Calculated properties

Q: What does DFT-PBE give for the (11-20) surface of Ga2AsBi [P3m1] (6.5 Å film)?
A: The IP is 4.65 eV.